Calculated properties

Ti2Si3C5 [R3m] by LDA -> average DOS within approximately ±0.2 eV of the Fermi level 0.345 states/eV per atom
titanium monosilicide (TiSi) [Cmmm], ε_biax = -2.4% in the (100) plane by WC -> average DOS within approximately ±0.2 eV of the Fermi level 0.552 states/eV per atom
Ta₂TiC₃ [P-3m1], fixed Hf₂TiC₃ cell by GGA-PBEsol -> average DOS within approximately ±0.2 eV of the Fermi level 0.343 states/eV per atom
PbGe₃ [P3m1], fixed SnGe₃ cell by PBE+D3(BJ) -> average DOS within approximately ±0.2 eV of the Fermi level 0.156 states/eV per atom, mean Fermi speed 4.429 10⁵ m/s
Ge₂Sn [P3m1] by revPBE -> average DOS within approximately ±0.2 eV of the Fermi level 0.077 states/eV per atom
LiMgGa2Ge2 [P3m1], +4.5% shear strain between [0001] and [1-100] by AM05 -> average DOS within approximately ±0.2 eV of the Fermi level 0.292 states/eV per atom, E_strained − E_unstrained 3.304 meV/atom, stress in shear 1.302 GPa
hcp palladium [P6₃/mmc], +2% biaxial strain in (10-10), no Poisson relaxation by GGA-PBEsol -> average DOS within approximately ±0.2 eV of the Fermi level 2.377 states/eV per atom, E_strained − E_unstrained 14.61 meV/atom, avg. in-plane stress (+ = tension) 7.650 GPa
YPbPS [P4/mmm], ε_biax = +2.4% in the (001) plane by AM05 -> average DOS within approximately ±0.2 eV of the Fermi level 0.084 states/eV per atom
Zr₂Ti₃N₅ [I4/mmm], ε_biax = -1.5% in the (001) plane by revPBE -> average DOS within approximately ±0.2 eV of the Fermi level 0.394 states/eV per atom
niobium(II) oxide (NbO) [Pm-3m], ε_biax = +2% in the (001) plane by GGA-PBEsol -> average DOS within approximately ±0.2 eV of the Fermi level 0.394 states/eV per atom, E_strained − E_unstrained 18.16 meV/atom, avg. in-plane stress (+ = tension) 11.33 GPa
SrCd4La [F-43m] by r²SCAN -> average DOS within approximately ±0.2 eV of the Fermi level 0.497 states/eV per atom
AuIn [Pm-3m] by GGA-PBEsol -> average DOS within approximately ±0.2 eV of the Fermi level 0.448 states/eV per atom, energy relative to the P4/mmm phase 27.23 meV/atom
Hg2SnS3 [P-3m1], on the lattice of Cd2SnS3 by GGA-PBEsol -> average DOS within approximately ±0.2 eV of the Fermi level 0.207 states/eV per atom
alpha-elemental thallium, 3 GPa by GGA-PBE -> average DOS within approximately ±0.2 eV of the Fermi level 0.423 states/eV per atom, mean Fermi speed 11.40 10⁵ m/s, isotropically averaged Drude plasma energy 7.944 eV, basal-plane Drude plasma energy ħω_p 7.422 eV, intraband plasma frequency ωp (E ∥ c) 8.897 eV, orientationally averaged ρλ figure of merit 10.34 10⁻¹⁶ Ω m²
rock-salt InAs [Fm-3m] by PBEsol+SOC -> average DOS within approximately ±0.2 eV of the Fermi level 0.570 states/eV per atom, mean Fermi speed 8.169 10⁵ m/s
Zr2CN [P4/mmm], -2.4% biaxial strain in the (001) plane by GGA-PBEsol -> average DOS within approximately ±0.2 eV of the Fermi level 0.249 states/eV per atom, mean Fermi speed 8.049 10⁵ m/s
CrNbTe₄, ultrathin sheet, strained +4% along both in-plane axes by GGA-PBEsol -> average DOS within approximately ±0.2 eV of the Fermi level 0.476 states/eV per atom, spin polarisation near the Fermi level 1.26 %, largest atomic spin magnetic moment 2.636 μB
InScPI [P4mm], 3 GPa by r²SCAN -> average DOS within approximately ±0.2 eV of the Fermi level 0.255 states/eV per atom, mean Fermi speed 4.149 10⁵ m/s
B2 PtTi by rSCAN (remark: doubtful) -> average DOS within approximately ±0.2 eV of the Fermi level 1.306 states/eV per atom
Na₂MgCd [P6₃/mmc], +4.5% [1-100] uniaxial strain by LDA -> average DOS within approximately ±0.2 eV of the Fermi level 0.476 states/eV per atom, E_strained − E_unstrained 3.653 meV/atom, stress along the uniaxial loading direction (positive for tension) 0.893 GPa
Nb4VC5 [R-3m], +2% biaxial strain in the (11-20) plane by r²SCAN -> average DOS within approximately ±0.2 eV of the Fermi level 0.413 states/eV per atom
Au3Cu3Sn2 [Pmm2] by GGA-PBE -> average DOS within approximately ±0.2 eV of the Fermi level 0.272 states/eV per atom
rock-salt titanium(III) nitride by LAK -> average DOS within approximately ±0.2 eV of the Fermi level 0.392 states/eV per atom, mean Fermi speed 7.586 10⁵ m/s
WPb₂ [P6₂22] by GGA-PBE -> average DOS within approximately ±0.2 eV of the Fermi level 0.718 states/eV per atom
GeSi₂C₂Sn [P3m1], ε_biax = +3.6% in the (0001) plane by WC -> average DOS within approximately ±0.2 eV of the Fermi level 0.109 states/eV per atom
RuCoB2 [P21/m], on the lattice of FeCoB2 by GGA-PBEsol -> average DOS within approximately ±0.2 eV of the Fermi level 0.628 states/eV per atom
ZrTiGe₂Si₂ [F222], ε_biax = -0.75% in the (001) plane by GGA-PBEsol -> average DOS within approximately ±0.2 eV of the Fermi level 0.362 states/eV per atom, E_strained − E_unstrained 1.721 meV/atom, avg. in-plane stress (+ = tension) -2.303 GPa
Heusler AuCuZn₂ [Fm-3m] by revPBE -> average DOS within approximately ±0.2 eV of the Fermi level 0.242 states/eV per atom, mean Fermi speed 13.90 10⁵ m/s
V₃C₂F [P-4m2], +2.4% biaxial strain in (001), no Poisson relaxation by GGA-PBE -> average DOS within approximately ±0.2 eV of the Fermi level 0.876 states/eV per atom, spin polarisation near the Fermi level 32.38 %, largest atomic spin magnetic moment 0.796 μB, avg. in-plane stress (+ = tension) 8.559 GPa
La₂AlGaSe₆ [P4/mmm] by LAK -> average DOS within approximately ±0.2 eV of the Fermi level 0.188 states/eV per atom
zirconium(III) nitride (ZrN) [Fm-3m], fixed NbN cell by WC -> average DOS within approximately ±0.2 eV of the Fermi level 0.285 states/eV per atom
Co₃In₂S₂ [R-3m], +2.25% [0001]/[11-20] shear strain by GGA-PBEsol -> average DOS within approximately ±0.2 eV of the Fermi level 0.717 states/eV per atom, E_strained − E_unstrained 1.209 meV/atom, stress in shear 1.144 GPa